According to RPBE, platinum dialuminide in Fm-3m (fluorite structure, uniaxial tension along [211], all other stress components relaxed) (remark: the same calculation in r2SCAN missed its lab check; in r2SCAN an instability sets in before the peak) has an ideal tensile strength (ITS, first local maximum in true stress) of 6.68 GPa.
According to RPBE, rhenium in P63/mmc (tensile loading in the [0001] direction, uniaxial stress state) (remark: the same calculation in r2SCAN missed its lab check; in r2SCAN the structure is unstable, or nearly so, even before it's strained; earlier instabilities weren't tested) has an ideal tensile strength (ITS, first local maximum in true stress) of 52.8 GPa.
At the DFT-PBEsol level, an ordered alloy with V on 1 of 8 Ti sites in TiN in Fm-3m (neutral Ti7VN8 cell of symmetry Fm-3m, in tension along [100], other stresses relaxed) (remark: not checked against measurements; may be of another magnetic state; earlier instabilities weren't tested; the pure host has one before its peak) shows an ideal tensile strength (ITS, first local maximum in true stress) of 35.4 GPa and an engineering strain at the peak of the tensile stress–strain curve of 15 %.
According to DFT-PBEsol, an ordered alloy with Pb substituting for 1 of 16 Mo atoms in molybdenum in Im-3m (uncharged Mo15Pb ordered cell, symmetry Pm-3m, pulled along [100] under uniaxial stress) (remark: not checked against measurements; earlier instabilities weren't tested) has an ideal tensile strength (ITS, first local maximum in true stress) of 20.8 GPa, an engineering strain at the peak of the tensile stress–strain curve of 12.5 % and a change in ideal tensile strength relative to the pure host of -30.9 %.
At the DFT-r2SCAN level, zinc telluride in F-43m (tensile loading in the [110] direction, uniaxial stress state) (remark: this method missed its lab check) shows an ideal tensile strength (ITS, first local maximum in true stress) of 7.70 GPa and an ideal strength normalized by Young's modulus of 0.113.
At the HSE06 on r2SCAN geometries level, potassium tantalum oxide in Pm-3m (cubic perovskite, [100] uniaxial-stress tensile loading, transverse and shear stresses relaxed) (remark: the same calculation in r2SCAN missed its lab check; in r2SCAN an instability sets in before the peak) shows an estimated ideal tensile strength σ_ideal at the r2SCAN peak-stress strain of 33.5 GPa.
According to DFT-r2SCAN, hafnium disilicide in Cmcm (C49 structure, axes c < a < b, in tension along [001], other stresses relaxed) (remark: this method missed its lab check; in r2SCAN an instability sets in before the peak) has an ideal tensile strength (ITS, first local maximum in true stress) of 28.2 GPa and an ideal strength normalized by Young's modulus of 0.111.
According to rev-vdW-DF2, WS2 in P63/mmc (2H polytype, in tension along [0001], other stresses relaxed) (remark: the same calculation in r2SCAN+rVV10 missed its lab check) has an ideal tensile strength (ITS, first local maximum in true stress) of 1.84 GPa.
According to DFT-PBEsol, BaF2 in Fm-3m (fluorite-type structure, in tension along [111], other stresses relaxed) (remark: the same calculation in r2SCAN missed its lab check) has an ideal tensile strength (ITS, first local maximum in true stress) of 5.62 GPa.
At the DFT-PBEsol level, tantalum trialuminide in I4/mmm (D022 structure, uniaxial tension along [001] at a constant hydrostatic tension of 2 GPa, all other stress components relaxed, stress and strain measured from the hydrostatic state) (remark: not checked against measurements; in r2SCAN an instability sets in before the peak) shows an ideal tensile strength (ITS, first local maximum in true stress) of 29.3 GPa and an engineering strain at the peak of the tensile stress–strain curve of 25 %.
At the DFT-r2SCAN level, VN in Fm-3m (in tension along [111], other stresses relaxed) (remark: this method missed its lab check; in r2SCAN the structure is unstable, or nearly so, even before it's strained; another distortion may set in much earlier; earlier instabilities weren't tested) shows an ideal tensile strength (ITS, first local maximum in true stress) of 114.5 GPa and an ideal strength normalized by Young's modulus of 0.294.
At the RPBE level, molybdenum hemicarbide in Pbcn (ζ-Fe2N type, a < c < b, tensile σ along [001] only, all other stress components zero) (remark: the same calculation in r2SCAN missed its lab check; in r2SCAN an instability sets in before the peak) shows an ideal tensile strength (ITS, first local maximum in true stress) of 34.9 GPa.